MgHf<sub>2</sub>Ir<sub>3</sub> in P4/mmm / r²SCAN / formation energy -0.9 eV per atom
ZnMnZrS<sub>4</sub> in Imma / r²SCAN / formation energy -1.3 eV per atom